Calculations on Ba2ZnO2I2 (C2/m) with r2SCAN meta-GGA yield a compression modulus of 32 GPa.
With r2SCAN meta-GGA, we obtain for tetragonal La3V2N6 (I4/mmm) (spin-restricted) a compression modulus of 163 GPa.
Calculations on Ba2CeO4 (Pbam) with r2SCAN meta-GGA yield a compression modulus of 94 GPa.
Calculations on hexagonal V4Mo2Ge3C3 (P-6m2) with r2SCAN meta-GGA yield a compression modulus of 215 GPa.
With r2SCAN meta-GGA, we obtain for rhombohedral BaLaPt7 (R-3m) a compression modulus of 156 GPa.
With r2SCAN+rVV10, we obtain for tetragonal TlNi2Se2 (I4/mmm) (spin-restricted) a compression modulus of 53 GPa.
With r2SCAN meta-GGA, we obtain for Mg3Co5Ni4B6 (P2) a compression modulus of 202 GPa.
Calculations on monoclinic RbBS3 (P21/c) with r2SCAN meta-GGA yield a compression modulus of 19 GPa.
With r2SCAN meta-GGA, we obtain for SrPtSn (Pnma) a compression modulus of 77 GPa.
Calculations on Al3Cr5O12 (R3) with r2SCAN+U yield a compression modulus of 242 GPa.
Calculations on orthorhombic VCoSi (Pnma) with DFT (PBE) yield a compression modulus of 212 GPa.
With r2SCAN+rVV10, we obtain for orthorhombic Tl4HgTeSe2 (Ibam) a compression modulus of 27 GPa.
Calculations on YAsS (Pnma) with r2SCAN meta-GGA yield a compression modulus of 88 GPa.
Calculations on orthorhombic Cs2HgGe4 (Pmmn) with r2SCAN+rVV10 yield a compression modulus of 15 GPa.
With r2SCAN+rVV10, we obtain for Na3BaBiO5 (C2/m) a compression modulus of 65 GPa.
Calculations on rhombohedral NiCoAl2O6 (R3) with r2SCAN+U yield a compression modulus of 232 GPa.